cubic V-Mo-Ru compound V₂MoRu (space group Fm-3m) by DFT (r2SCAN) => B0 259 GPa
Hf3SnO8 (space group P2) by hybrid DFT (HSE06) => theoretical band-gap energy 5.5 eV
orthorhombic Gd-Ni-Al compound Gd₂Ni₂Al (space group Immm) by DFT (r2SCAN) (remark: the magnetic order is undecided) => largest local moment 7.14 Bohr magnetons, saturation magnetisation μ_0M_s 0.00 T, absolute spin polarisation at the Fermi level 0.00 %, energy of the lowest non-ferromagnetic order relative to the ferromagnetic state -2 meV per magnetic atom
Zn4Si2O7(OH)2 (space group Imm2) by hybrid DFT (HSE06) => theoretical band-gap energy 5.0 eV
Bi2GeTe4 (space group R-3m) by optB86b-vdW => total magnetic moment per atom 0.0 μB per atom
rhombohedral Mn₂CrSbO₆ (space group R3), double counting: following, bands: pbesol, kelvin: 600 by PBEsol+DMFT at 600 K, paramagnetic => paramagnetic DFT+DMFT gap 2.59 eV, largest persistent on-site moment along one axis in the paramagnetic DMFT solution 4.85 Bohr magnetons, largest DMFT instantaneous on-site magnetic moment (z component) 4.86 Bohr magnetons
orthorhombic strontium phosphide Sr₃P₄ (space group Fdd2) by hybrid DFT (HSE06) => theoretical minimum direct band gap 1.69 eV
orthorhombic cadmium manganese telluride Cd₂MnTe₃ (space group Imm2) by r²SCAN+rVV10 => E_form -0.5 eV per atom
tetragonal cobalt aluminum silicide Co₃Al₂Si (space group P4/mmm) by DFT (PBEsol) => mass density 6.53 g/cm3, energy above the convex hull of competing phases 25 meV atom⁻¹, DOS at EF 0.48 per eV per atom
Tl4SI2 (space group Pbam) by r²SCAN+rVV10 => shear modulus G 5 GPa, Young modulus 12 GPa
triclinic lanthanum nickel iridium oxide LaNiIrO₆ (space group P1) by DFT (r2SCAN) => shear modulus G 41 GPa, Young modulus 113 GPa
tetragonal Y-Pt-Zn compound YPt₂Zn₄ (space group P4₂/mnm) by DFT (r2SCAN) => mass density 10.50 g/cm3, energy above the convex hull of competing phases -12 meV atom⁻¹, energy of cohesion 3.77 eV per atom, DOS at EF 0.33 per eV per atom